Calculated properties

compound & symmetry & case & theory & remark & result \\
\hline
Na$_{6}$MgS$_{4}$ & P6$_{3}$mc & Mg on the Na site, Wyck. 6c, x/a = 0.15, y/b = 0.85, z/c = 0 & r2SCAN with HSE06 band edges & - & transition level above valence band (+1/0) 3.49 eV; transition level below conduction band (+1/0) 0.07 eV \\
hexagonal La2O3 & P-3m1 & N on O's site next to Si on La's site & PBE0 & N_O–Si_La(+6) may not be converged; N_O–Si_La(+5) may not be converged & transition level above valence band (+6/+5) 1.64 eV \\
MgSn$_{2}$O$_{3}$ & Pnma & Sn vacancy defect, Wyck. 4c, x/a = 0.36, y/b = 0.25, z/c = 0.83 & HSE & - & transition level above valence band (0/-1) 0.04 eV; transition level below conduction band (0/-1) 1.59 eV; transition level above valence band (-1/-2) 0.15 eV; transition level below conduction band (-1/-2) 1.47 eV \\
Ba$_{2}$OSe & Pmn2$_{1}$ & Se interstitial & HSE & further charges may be stable & transition level above valence band (0/-2) 1.88 eV; transition level below conduction band (0/-2) 1.02 eV \\
α-quartz GeO$_{2}$ & P3$_{1}$21 & Ti substituting for Ge & HSE & - & transition level above valence band (+1/0) 0.24 eV; transition level below conduction band (+1/0) 5.22 eV \\
C$_{11}$H$_{16}$Cl$_{3}$N$_{5}$Pd & P$\bar{1}$ & N vacancy defect, on the 2i (0.1, 0.8, 0.45) site & r2SCAN+rVV10 with HSE06 band edges & - & transition level above valence band (+1/0) 0.90 eV; transition level below conduction band (+1/0) 2.96 eV; transition level above valence band (0/-1) 3.24 eV; transition level below conduction band (0/-1) 0.62 eV \\
RbTmP$_{4}$O$_{12}$ & P2$_{1}$/c & O vacancy defect, at (0.16, 0.71, 0.1) on a 4e lattice site & HSE & 4f levels left out & transition level above valence band (-1/-2) 6.67 eV; transition level below conduction band (-1/-2) 0.91 eV \\
BaIn$_{2}$Se$_{4}$ & Fddd & Ba on the In site, 32h site at (0.09, 0.3, 0.25) & HSE & further charges may be stable & transition level above valence band (0/-1) 0.88 eV; transition level below conduction band (0/-1) 1.79 eV \\
wurtzite BeSe & P6$_{3}$mc & Ga substituting for Be & DD-RSH-CAM & - & transition level above valence band (+1/0) 3.31 eV; transition level below conduction band (+1/0) 1.27 eV; transition level above valence band (0/-1) 3.35 eV; transition level below conduction band (0/-1) 1.22 eV \\
ferroelectric orthorhombic HfO$_{2}$ & - & O vacancy defect adjacent to an O vacancy defect & HSE & - & transition level above valence band (0/-2) 5.18 eV; transition level below conduction band (0/-2) 0.91 eV; transition level above valence band (-2/-4) 5.41 eV; transition level below conduction band (-2/-4) 0.67 eV \\
Bi25GaO39 & P1 & O vacancy, site 1a at 0.97 0.59 0.1 & HSE & further charges may be stable & transition level above valence band (+2/0) 2.75 eV; transition level below conduction band (+2/0) 0.67 eV \\
SrCaSn & Pnma & Li substituting for Sr & DD-RSH-CAM & - & transition level above valence band (0/-1) 0.01 eV; transition level below conduction band (0/-1) 0.60 eV \\
In$_{7}$AlP$_{8}$ & F$\bar{4}$3m & In vacancy defect, on the 4a site, fractional coordinates 0, 0, 0 & r2SCAN+rVV10 with HSE06 band edges & further charges may be stable & transition level above valence band (+1/-3) 1.22 eV; transition level below conduction band (+1/-3) 0.48 eV \\
Na$_{14}$Cd$_{2}$O$_{9}$ & P$\bar{3}$ & Na on the Cd site & r2SCAN with HSE06 band edges & further charges may be stable & transition level above valence band (0/-1) 1.55 eV; transition level below conduction band (0/-1) 1.34 eV \\
Sb$_{2}$TeSe$_{2}$ & R3m & Te on the Sb site, on the 3a site, fractional coordinates 0, 0, 0 & HSE & - & transition level above valence band (+1/0) 0.64 eV; transition level below conduction band (+1/0) 0.00 eV \\
luzonite-type InGa$_{3}$P$_{4}$ & - & P vacancy defect & HSE & further charges may be stable & transition level above valence band (-1/-3) 1.75 eV; transition level below conduction band (-1/-3) 0.30 eV \\
Hf$_{2}$TeS$_{6}$ & C2/m & Nb substituting for Hf & DD-RSH-CAM & - & transition level above valence band (+1/0) 1.04 eV; transition level below conduction band (+1/0) 0.81 eV; transition level above valence band (0/-1) 1.45 eV; transition level below conduction band (0/-1) 0.40 eV \\
ScInS$_{3}$ & Cmc2$_{1}$ & S vacancy defect, on the 4a site, fractional coordinates 0, 0.27, 0.27 & HSE & further charges may be stable & transition level above valence band (+2/0) 1.36 eV; transition level below conduction band (+2/0) 1.32 eV \\
ScAlN2 & Pmc21 & Al on N's site, site 2a at 0 0.18 0.56 & DD-RSH-CAM & further charges may be stable & transition level above valence band (+4/+3) 2.08 eV; transition level below conduction band (+4/+3) 2.62 eV; transition level above valence band (+3/+2) 2.76 eV; transition level below conduction band (+3/+2) 1.93 eV; transition level above valence band (+2/0) 3.28 eV; transition level below conduction band (+2/0) 1.41 eV \\
X2-Lu$_{2}$SiO$_{5}$ & C2/c & Cl substituting for O, Wyck. 8f, x/a = 0.02, y/b = 0.1, z/c = 0.9 & DD-RSH-CAM & - & transition level above valence band (+1/0) 7.16 eV; transition level below conduction band (+1/0) 0.87 eV; transition level above valence band (0/-1) 7.31 eV; transition level below conduction band (0/-1) 0.72 eV \\
AgZn2AlTe4 & I-42m & Ag vacancy & r2SCAN+rVV10 with HSE06 band edges & - & transition level above valence band (0/-1) 0.05 eV; transition level below conduction band (0/-1) 2.03 eV \\
defect chalcopyrite ZnGa$_{2}$S$_{4}$ & - & S on the Ga site, Wyck. 2c, x/a = 0, y/b = 0.5, z/c = 0.25 & r2SCAN with HSE06 band edges & further charges may be stable & transition level above valence band (-1/-2) 2.89 eV; transition level below conduction band (-1/-2) 0.65 eV; transition level above valence band (-2/-3) 3.00 eV; transition level below conduction band (-2/-3) 0.54 eV \\
BaSi$_{6}$ON$_{8}$ & Imm2 & S substituting for N, Wyck. 4c, x/a = 0.23, y/b = 0, z/c = 0.44 & HSE & - & transition level above valence band (+1/-1) 4.41 eV; transition level below conduction band (+1/-1) 1.21 eV \\
Mg$_{2}$SiO$_{4}$ & Cmc2$_{1}$ & Al substituting for Mg, on the 4a site, fractional coordinates 0, 0.36, 0.17 & r2SCAN with HSE06 band edges & further charges may be stable & transition level above valence band (+1/-1) 5.88 eV; transition level below conduction band (+1/-1) 0.87 eV \\